## (0001) face of beta-Si₃N₄ carrying 6.0 NH₂ and 6.0 NH groups per square nanometer, etch step (*N)2(*NH)TiF + HF(g) → (*N)2TiF2···*NH2 (HF adding across the Ti-N back bond (to *NH); Ti in place of the reacting Si atom), 1.50 nm² cell
transition-state theory on r2SCAN+rVV10 results
remark: this method missed its lab check on barriers
base-10 logarithm of the reaction rate in s⁻¹ per unoccupied site, starting from the gaseous reactant at 1 Torr and 250 °C: 3.2
base-10 logarithm of the reaction rate in s⁻¹ per unoccupied site, starting from the gaseous reactant at 1 Torr and 600 °C: 3.1
log10 k (k in s⁻¹, reaction from the adsorbed state, 25 °C): 1.2
log10 k (k in s⁻¹, reaction from the adsorbed state, 250 °C): 6.2
log10 k (k in s⁻¹, reaction from the adsorbed state, 600 °C): 8.8

## the transition state of the gas-phase ligand exchange SiHI2CH3 + Al(CH3)3 → SiI2(CH3)2 + AlH(CH3)2, singlet path
ωB97X-D3(BJ) results
magnitude of the imaginary wavenumber: 63 1/cm
bond length d_Si–Al of the additional bond between the two reacting species: 2.58 angstrom
bond order (Mayer) of the additional Si···Al bonding interaction between the reactants: 0.30
net charge of the first reactant fragment from Hirshfeld population analysis: -0.16 e

## adsorbate-free Au(111) surface, ordered monolayer of the carboxylic acid C3H6O2 (R-COOH → RCOO* + ½ H2, R = ethyl), 5.49 molecules per nm², 2 per cell
optB88-vdW on rev-vdW-DF2 geometries results
remark: this kind of calculation missed its lab check; such changes were mostly too negative; noisy by about 0.05 eV; without the herringbone reconstruction
overlayer-induced change in work function ΔW: -0.82 eV

## distorted, bare (100) slab of cubic TaN, surface Ta atom (bonded to 5 N, and to 2 C of the adsorbate; 0.7 Å below the adsorbate-free surface's top heavy atom) beside intact adsorbed CoCp2, coverage 0.65 per nm²
r2SCAN ΔSCF on r2SCAN+rVV10 geometries results
remark: its lab check passed, but had no case like this; the thin slab distorts; the surface is metastable, as it has a lower form; partly dissociated, with a bond stretched by over 18%; the slab is probably too thin, so it may be 0.4 eV off; its calibration, in a metal, may not carry over
EB(Ta 4f7/2) (EF = 0, calibrated to one experimental line): 23.94 eV

## Si(111):H (1 H per top Si), etch step (*Si)3SiBr + HCl(g) → (*Si)2SiBrCl + *SiH (HCl breaking the Si-Si back bond), 1.15 nm² cell
RPBE//r2SCAN+rVV10 results
remark: r2SCAN+rVV10 missed its lab check on barriers; a higher saddle may lie on the way; a lower path may exist; other bonds change too
reaction barrier measured from the adsorbed initial state: 2.36 eV
E(TS) − E(separated reactants): 2.37 eV
Ea,rev (from an intermediate): 1.70 eV

## V_O–H complex near the Al₂O₃/Al₀.₂₅Ga₀.₇₅N(0001) interface, 0.8 Å into the amorphous Al2O3 from interface 1, the Ga face, (0001), of Al0.25Ga0.75N against Al2O3
TASK results
remark: one site in one model; a metastable level in HSE06; the passivant doesn't stay bonded at the defect; a nearby site is lower; a lower state of another sort isn't counted; the same calculation in HSE06 missed its lab check
trap energy ET − EV for the +3/+2 transition, with respect to the Al₀.₂₅Ga₀.₇₅N valence band: 1.68 eV

## interstitial O near the interface of amorphous HfO2 on amorphous InGaZnO4, 0.7 Å into the amorphous InGaZnO4 from interface 1, bonded to 1 In + 1 O at charge +1, bonded to 1 Ga + 1 In + 1 Zn at charge -2
DFT-HSE06 results
remark: one site in one model; includes a wider rearrangement of the stack; the defect moves or rebonds away from this site; not converged with the cell's size; its depth differs with its charge; this method missed its lab check
effective electron correlation energy, U_eff, of the defect in charge state -1: -0.88 eV

## amorphous Ga-Zn oxide (Ga:Zn = 1:1), Zn atom (bonded to 4 O; 3.93 Å from the defect) at an O vacancy holding one H (charge +1; as H on metal; the missing O was bonded to 1 Ga and 2 Zn; nearest metals Zn at 1.6 Å, Zn at 1.9 Å, Ga at 2.8 Å, Ga at 3.2 Å and Ga at 3.4 Å)
DFT-r2SCAN results
remark: not checked against measurements; a learned potential made the glass; includes a lasting rearrangement of the glass; without the cell's charged background, about 0.2 eV higher per unit of positive charge; with the core hole its sign may differ
initial-state Zn 1s core-level binding energy shift relative to the Zn average in the defect-free film: 0.48 eV
initial-state Zn 1s core-level shift (CLS) from the same atom's binding energy in the pristine structure: -0.01 eV

## GaN(101̄0) surface with each top-layer Ga capped by one NH₂ and each top-layer N by one H, band of the Ga-N stretch of NH bonded to Ga and Hf (mixed with the Ga-N stretch of NH2 bonded to Ga and Hf; one mode per cell) at the reacting site after the step N-H* + HfCl4 → N-HfCl3* + HCl, 1.0 nm² cell
r2SCAN+rVV10 results
remark: the product may have lower forms
mean internuclear distance r of the bonds taking part in the stretch: 1.889 angstrom
longitudinal interatomic force constant (Cartesian IFC) of the bond: 11.6 eV/Å²
relative weight of the specified vibration in the band: 43 %

## Ru(0001), with a full layer of H in fcc hollows, Al atom (in a molecule with no bond to the surface; bonded to O and 2 C) of intact adsorbed AlMe2(OiPr), coverage 0.99 per nm²
r2SCAN on r2SCAN+rVV10 geometries results
remark: at best metastable, as a reacted form is lower
Al Bader charge (ground state): 2.29 e

## excess Rh atom in non-crystalline ZnSnO₃, Fermi level at mid-gap
PBEsol on r2SCAN geometries results
remark: not checked against measurements; a learned potential made the glass
q of the most stable charge state: 3 e

## non-crystalline In-Ga oxide of metal composition In:Ga = 1:2, In atom (bonded to 5 O at 2.12 to 2.21 Å), defect-free, quenched sample 8
HSE06 on r2SCAN geometries results
remark: such values missed their lab check, which had only other elements; a learned potential made the glass
¹¹⁵In quadrupole coupling C_Q (eQV_zz/h): -181 MHz

## reaction N₂H₄* → 2 NH₂* on Ir(111) precovered with 1.9 (EtCp) per nm², 1.61 nm² cell
rev-vdW-DF2 results
remark: this method missed its lab check on clean surfaces' barriers; the clean surface's cell may differ in width
ΔETS relative to the clean surface (gas-phase reference for both): 0.56 eV

## gaseous TaBr5, name: tantalum pentabromide
binary-encounter-Bethe (BEB) theory on G0W0 levels//ωB97X-D3(BJ) results
remark: not checked against measurements
maximum total electron ionization cross section σ_max: 26.0 Å²
position of the maximum in the electron ionisation cross-section: 61 eV

## AlN (P6₃mc, hexagonal), Na replacing Al at a mixed edge–screw threading dislocation with an a+c Burgers vector, Burgers vector 1/3⟨11-23⟩, line along [0001], glide plane (1-100), lowest core structure found, one defect per 10.0 Å of line
HSE06 on r2SCAN geometries results
remark: the same calculation in r2SCAN missed its lab check in Si; may not be converged with the cell's size
defect–dislocation binding energy at EF = EV + 1.35 eV, positive for attraction: 4.76 eV
defect–dislocation binding energy at EF = EV + 4.15 eV, positive for attraction: 2.85 eV

## theta-Al2O3 (C2/m), Mg on Al's site, charge 0, spin 1/2, on the Al site with 6 O at a mean 1.93 Å, about C1 symmetry, nucleus: Al with 4 O at 1.73 to 1.83 Å, 1.83 Å from the atom with the most spin
DFT-HSE06 results
remark: HSE06, which gave the structure, may spread the hole too far
²⁷Al CQ: 10.3 MHz
EFG asymmetry (Vxx − Vyy)/Vzz: 0.38
spin density integrated over the atom's Voronoi cell: -0.004 electrons
s-orbital spin population in the atom's PAW sphere: -0.003 electrons
p contribution to the site's PAW-sphere spin magnetisation: -0.005 electrons
d contribution to the site's PAW-sphere spin magnetisation: 0.001 electrons

## (101) surface of α-cristobalite SiO₂ with a single-silanol density of 4.9 nm⁻², surface O atom (bonded to H and Si, and to Sc of the adsorbate; level with the adsorbate-free surface's top heavy atom) beside the adsorbed product of the step O-Sc(C5H5)2* + O3 → O-Sc(C5H5)(C5H5O3)* (earlier: ScCp3 binds at O-H and loses Cp as CpH), coverage 0.61 per nm²
r2SCAN ΔSCF on r2SCAN+rVV10 geometries results
remark: its lab check passed, but had no case like this; the product may have lower forms
O 1s BE (vs. E_vac of the adsorbate-free surface, one-point calibration to experiment): 539.65 eV
O 1s binding energy shift relative to the substrate peak: 1.67 eV
O 1s BE shift from the substrate line (initial-state part only): 1.52 eV
final-state component of the O 1s CLS (referenced to the substrate line): 0.15 eV

## adsorbate-free Cu(100) surface, ordered monolayer of the alcohol C18H38O (R-OH → RO* + ½ H2, R = octadecyl), 5.26 molecules per nm², 2 per cell
r2SCAN+rVV10 on rev-vdW-DF2 geometries results
remark: not checked against measurements
grafting energy per molecule from the vapour onto the ungrafted surface (favourable when negative): -2.11 eV
WF of the uncoated surface: 4.66 eV

## wurtzite ZnO (P63mc), Cu on Zn's site next to N on O's site, in its lowest form at each charge
DFT-r2SCAN results
remark: not checked against measurements
ΔV_rel (q = +2, EF = EV): 17.8 Å^3
relaxation volume for q = +2, EF at the CBM: 21.1 Å^3
dΔE_f/dε for (001) in-plane biaxial strain (positive in tension), q = +2, εF = 0 at the VBM: -289 meV/%
rate of change of the formation energy with uniaxial-stress tensile strain along [100], q = +2, Fermi energy at the valence band edge, lowest value over orientations: -86 meV/%
formation energy change per unit tensile strain under [100] uniaxial stress, highest value over orientations, q = +2, EF at the valence band maximum: -57 meV/%

## amorphous In-Ga-Zn oxide (In:Ga:Zn = 2:1:3), O atom (bonded to 1 In and 2 Zn at 1.86 to 2.04 Å), defect-free, quenched sample 3
HSE06 on r2SCAN geometries results
remark: such values missed their lab check; a learned potential made the glass
¹⁷O quadrupolar coupling constant C_Q: 4.79 MHz

## decomposition of surface-bound H₂O to surface-bound OH and H on Mo(321) with 2.7 coadsorbed CH₂CHCH₂ per nm², 1.11 nm² cell
harmonic transition-state theory on optB88-vdW//rev-vdW-DF2 results
remark: the same calculation in rev-vdW-DF2 missed its lab check on clean surfaces' barriers
log10 of the reverse rate coefficient in s⁻¹ per surface site at 300 °C, for unit coverages of the reacting species: -3.5

## reaction of W(CH₃)₆ with HCOOH to form W(HCOO)(CH₃)₅ and CH₄ in the gas phase
ωB97X-D3(BJ) results
activation entropy at 298 K and 1 bar relative to the separated reactants on the singlet surface: -207.8 J/(mol K)
ZPE correction to the singlet barrier height measured from the isolated reactants: 3.9 kJ mol⁻¹

## hydroxyl-covered monoclinic ZrO₂(1̄11) with a bridging OH density of 4.5 × 10¹⁴ cm⁻², C atom (bonded to 2 H, O and C) of intact adsorbed SiMe3(OEt), coverage 0.75 per nm²
r2SCAN+rVV10 results
remark: a bond of the surface opens
bond distance R(C–H): 1.09 angstrom
bond distance R(C–O): 1.46 angstrom
r(C-C): 1.51 angstrom
z − z(top heavy atom of the adsorbate-free surface): 1.9 angstrom

## MgO, complex of Mg-site Ti and a H interstitial defect, in its lowest form at each charge
DFT-r2SCAN results
remark: not checked against measurements
E(1+/0) - E_VBM: 3.50 eV
linear pressure coefficient of ε(+1/0) − E_VBM: 14 meV/GPa
∂(E_CBM − ε(+1/0))/∂P: 48 meV/GPa

## amorphous phase of In-Ga-Zn-O with 1:4:1 cation stoichiometry, Ga atom (bonded to 5 O; to 4 O without the defect; 3.90 Å from the defect) at an O vacancy holding two H (charge +2; as one H on metal and a hydroxyl; the missing O was bonded to 1 In, 1 Ga and 1 Zn; nearest metals Ga at 2.0 Å, In at 2.2 Å, Zn at 2.2 Å, Ga at 3.2 Å and Ga at 3.8 Å)
DFT-r2SCAN results
remark: not checked against measurements; a learned potential made the glass; without the cell's charged background, about 0.2 eV higher per unit of positive charge; with the core hole its sign may differ
initial-state Ga 1s core-level binding energy shift relative to the Ga average in the defect-free film: 0.56 eV
initial-state Ga 1s core-level shift (CLS) from the same atom's binding energy in the pristine structure: 0.32 eV

## [Co(C₁₀H₁₃N₂O₈)(H₂O)]⁻ dissolved in water, distorted octahedral, quartet, ligand bound by 2 amine N and 3 carboxyl O, protonated at carboxyl O; ligand, in any protonation state: ethylenediaminetetraacetate
B3LYP-D4/C-PCM with no outer waters results
O–H bond length for the most positively charged H: 0.977 angstrom
E_ZPE: 721.5 kJ mol⁻¹
number of atoms coordinated to Co: 6

## H interstitial in amorphous In-Si-O (In:Si = 14:1), mean over sites
DFT-r2SCAN results
remark: a learned potential made the glass; probably too shallow; leaves out levels buried in the valence band, so may be too shallow
filled Kohn-Sham level of H relative to the conduction band minimum, charge -1: -0.73 eV

## m-HfO₂, complex of O-site F and Hf-site Sc, in its lowest form at each charge
DFT-r2SCAN results
remark: one charge would lose its carrier to a band; not checked against measurements
E(0/1-) - E_VBM: 4.81 eV
linear pressure coefficient of ε(0/-1) − E_VBM: 18 meV/GPa
∂(E_CBM − ε(0/-1))/∂P: -13 meV/GPa

## amorphous In-Zn oxide (In:Zn = 1:5), O atom (neighbours Zn at 1.86 Å (which has 3 O), Zn at 1.95 Å (4 O), Zn at 2.14 Å (4 O), In at 2.17 Å (5 O); 2.46 Å from the defect) at an O vacancy (charge +2; the missing O was bonded to 1 In and 3 Zn; nearest metals Zn at 2.0 Å, Zn at 2.2 Å, Zn at 2.5 Å, In at 2.6 Å and In at 3.3 Å), 1 eV broadening, energy scale calibrated to ZnO's measured peak
r2SCAN with half a core hole results
remark: such values missed their lab check; a learned potential made the glass
photon energy at which the O K-edge absorption cross section first reaches 0.25 Mb: 531.49 eV
spectral centroid Ec of the oxygen K-edge absorption in the range 528 to 548 eV: 538.75 eV
oxygen K-edge absorption peak energy (1st of 2 peaks): 533.1 eV
O K-edge absorption peak energy (2nd of 2 peaks): 538.2 eV

## diamond-cubic Ge (Fd-3m), Pd on Ge's site, net spin 0 μB at charge 0 and 1 μB at charge -1
DFT-HSE06 results
remark: the spin is unsure; such values missed their lab check
ΔE_rel at q = 0, initial geometry q = -1: 0.15 eV
SHR in charge state 0, from the geometry of charge state -1: 18
ħΩ (charge 0, 0/-1 configuration coordinate): 9 meV
ΔE_rel at q = -1, initial geometry q = 0: 0.11 eV
SHR in charge state -1, from the geometry of charge state 0: 15
ħΩ (charge -1, 0/-1 configuration coordinate): 7 meV

## amorphous InGaZnO4 (cooled at 3 K/ps), Zn atom (bonded to 4 O at 1.92 to 2.05 Å), defect-free, quenched sample 6
DFT-r2SCAN results
remark: such values missed their lab check; a learned potential made the glass
C_Q (e²qQ/h) of ⁶⁷Zn: 36.0 MHz
electric-field-gradient (EFG) asymmetry η: 0.40

## excess Li atom in non-crystalline MoN, relaxed from the largest voids, mean over sites
RPBE on r2SCAN geometries results
remark: the same calculation in r2SCAN missed its lab check; a learned potential made the glass; the glass settled further at some sites; single hops understate the barrier to diffusion
smallest single-jump activation barrier: 0.88 eV
saddle-point energy of the lowest-barrier hop relative to bulk Li: 0.15 eV